* Bi2PdPt17Sc4 (I4mm, No. 107): r2SCAN+SOC DOS within ~0.4 eV of EF 0.484 states/eV per atom
* Cu2GeS2Te (Imm2, No. 44), (100) slab, 3.9-Å-thick slab: DFT (LDA) theoretical smallest direct gap 0.558 eV
* AlPd2Pt (I4/mcm, No. 140), (101) slab, 8.9-Å-thick slab: DFT-HSE06 DOS within ~0.2 eV of EF 0.389 states/eV per atom
* CaNO2Ta (I4/mcm, No. 140), (100) slab, 5.4-Å-thick slab: SOGGA E_vac − E_CBM 2.50 eV
* PtRu4 (P6_3/mmc, No. 194), (10-10) slab, 9.4-Å-thick slab: DFT-r2SCAN DOS within ~0.2 eV of EF 1.231 states/eV per atom
* AsPd5Zr (P4/mmm, No. 123): DFT-r2SCAN DOS within ~0.4 eV of EF 0.354 states/eV per atom
* MgN2Zr (I4_1/amd, No. 141), (101) slab, 8.0-Å-thick slab: HISS theoretical band gap Eg 3.25 eV
* La2Au3AgAl4 (P-4m2), neutral Au-on-Al antisite (site 2 of 3), 30-atom cell: DFT-HSE06 DOS within ~0.4 eV of EF 0.465 states/eV per atom
* Cu2Pt3 (P-3m1, No. 164), (10-10) slab, 9.4-Å-thick slab: r2SCAN+SOC DOS within ~0.2 eV of EF 0.842 states/eV per atom
* AgCuMg3Y3Zn (P3, No. 143), substitutional Al on the Zn site (AlZn), substituted fraction x = 1/6: HSE03 DOS within ~0.4 eV of EF 0.718 states/eV per atom
* Mg4Cd4S2AsTe5 (P2), middle pair: BEEF-vdW (remark: doubtful: it includes the strain energy of another functional's geometry) pair association energy (negative favors association) 0.009 eV
* CHf2N7Nb2Zr4 (C2/m, No. 12), dopants on nearby sites: DFT-HSE06 (remark: doubtful: it includes the strain energy of another functional's geometry) pair association energy (negative favors association) 0.091 eV
* PdAgZn2 (Fm-3m): DFT-r2SCAN DOS within ~0.4 eV of EF 0.295 states/eV per atom
* Pd2Ge (I4/mmm), (101) surface, 13.3 Å film: DFT-HSE06 work function Φ 4.54 eV
* N7NaP4 (C2/c, No. 15), substitutional Sb on the P site (SbP) (site 1 of 2), substituted fraction x = 1/16: PBEsol+D3(BJ) theoretical maximum bandgap in the neighbourhood of the Fermi energy 3.227 eV, theoretical highest occupied to lowest unoccupied eigenvalue gap 3.227 eV
* CaSc4Se5 (C2/m, No. 12), substitutional Y on the Sc site (YSc) (site 1 of 2), substituted fraction x = 1/12: DFT-r2SCAN unit-cell edge length a 13.08 Å, lattice parameter b 3.935 Å, lattice parameter c 9.639 Å, mean distance between the dopant and its 6 nearest neighbours 2.839 Å, relative change in mean atomic volume 1.219 %
* Hf2RhAl3 (R-3m): PBEsol+DMFT largest paramagnetic-state d-shell local moment at long times 0.059 μB, largest instantaneous d-shell magnetic moment 1.183 μB
* ordered Ge0.75Si0.25 (I-42d, No. 122), neutral vacant Si site (VSi), supercell of 64 atoms, under germanium-rich conditions: PET-MAD-S 1.6 (machine-learned potential) ΔEf 2.57 eV
* InPd8Sn2 (Immm, No. 71): HSEsol theoretical band gap Eg 0.00 eV
* Cu2GeHgS3Se (Cm, No. 8), substitutional I on the Se site (ISe), substituted fraction x = 1/4: DFT-HSE06 (remark: doubtful: it includes the strain energy of another functional's geometry) energy of substitution 1.68 eV
* AsBaHMg (P3m1, No. 156), (11-20) slab, 6.8-Å-thick slab: DFT-r2SCAN E_vac − E_CBM 2.21 eV
* Y2FeAl4Ga2 (I4/mmm): WC (remark: doubtful: it includes the strain energy of another functional's geometry) Y2FeGa6–Y2FeAl6 mixing energy (Fm-3m endmembers as reference) -1.765 meV atom⁻¹
* ScPtGe (Pnma): WC (remark: doubtful: it includes the strain energy of another functional's geometry) ΔEf -1.10 eV atom⁻¹
* V7Cr (I4/mmm), (100) surface, 8.3 Å film: DFT-PBEsol specific surface energy 2.75 J/m2
* Ba2Pt4InSn (P-3m1): DFT-PBEsol elastic constant C44 14.89 GPa, Poisson's ratio (Voigt–Reuss–Hill average) 0.320, aggregate compressional wave velocity VP 3.059 km s⁻¹, transverse sound velocity vt of the polycrystalline aggregate 1.575 km s⁻¹, ΘD (elastic) 179.3 K
* CaPtPdGa2 (P4/nmm): v2-sregTM DOS within ~0.4 eV of EF 0.478 states/eV per atom
* Al4CuNiRu2 (I4mm, No. 107), (100) slab, 10.0-Å-thick slab: HSE12s DOS within ~0.2 eV of EF 0.391 states/eV per atom
* Mg3Nb6O11 (P-3m1), Be substituting for Mg (4-fold site), 1 in 9: DFT-r2SCAN unit-cell edge length a 6.021 Å, lattice parameter c 7.430 Å, mean distance between the dopant and its 4 nearest neighbours 1.790 Å, relative change in mean atomic volume -1.412 %
* Ti2RhPtCuAgAl2 (I-4): r2SCAN+SOC ΔEf -0.64 eV atom⁻¹
* CoFe4Mn2 (R3m, No. 160), (11-20) slab, 4.9-Å-thick slab: MEAM (force field) specific surface energy 2.03 J/m2
* AlO3Y perovskite, substitutional Pd on the Al site (PdAl), 12.5% Pd-doped: GW (G₀W₀@r2SCAN) (remark: doubtful) theoretical maximum bandgap in the neighbourhood of the Fermi energy 2.683 eV
* GeSSc6Te4 (C2/m, No. 12): DFT-PBEsol DOS within ~0.4 eV of EF 0.538 states/eV per atom, isotropic shear modulus μ (Hill approximation) 41.87 GPa, Young's modulus E in the Hill approximation 105.5 GPa, Γ-point frequency of the computational cell's topmost phonon branch 336.1 cm-1, Sc6GeS5–Sc6GeTe5 mixing energy (C2/m endmembers as reference) 26.23 meV atom⁻¹, Poisson's ratio (Voigt–Reuss–Hill average) 0.260